{"compound": "Er2Cr2C3", "space_group": "C2/m", "method": "DFT (r2SCAN)", "remark": "4f moments left out", "net magnetization [Bohr magnetons per atom]": 0.0}
{"compound": "cobalt(II,III) oxide", "space_group": "Fd-3m", "method": "r2SCAN+U", "net magnetization [Bohr magnetons per atom]": 0.0}
{"compound": "GaPt5Sc2", "space_group": "Pbam", "method": "DFT (r2SCAN)", "net magnetization [Bohr magnetons per atom]": 0.0}
{"compound": "Ti3ScN4", "space_group": "Cmmm", "method": "DFT (LDA)", "net magnetization [Bohr magnetons per atom]": 0.0}
{"compound": "Cu2PbTe3", "space_group": "Imm2", "method": "r2SCANh", "net magnetization [Bohr magnetons per atom]": 0.0}
{"compound": "YSc2O4", "space_group": "Pm", "method": "DFT (r2SCAN)", "net magnetization [Bohr magnetons per atom]": 0.0}
{"compound": "ZnBa2Ge2O7", "space_group": "P-421m", "method": "hybrid DFT (HSE06)", "net magnetization [Bohr magnetons per atom]": 0.0}
{"compound": "Ta5Sb4", "space_group": "I4/m", "method": "DFT (r2SCAN)", "net magnetization [Bohr magnetons per atom]": 0.0}
{"compound": "HfTlF5", "space_group": "P21/c", "method": "DFT (r2SCAN)", "net magnetization [Bohr magnetons per atom]": 0.0}
{"compound": "V36Rh17AlC18", "space_group": "P-6m2", "method": "DFT (r2SCAN)", "net magnetization [Bohr magnetons per atom]": 0.0}
{"compound": "TaGaO3", "space_group": "C2/m", "method": "HSEsol", "net magnetization [Bohr magnetons per atom]": 0.0}
{"compound": "HfIn7Cu16O32", "space_group": "C2", "method": "r2SCAN+U", "remark": "the magnetic order is undecided", "net magnetization [Bohr magnetons per atom]": 0.2}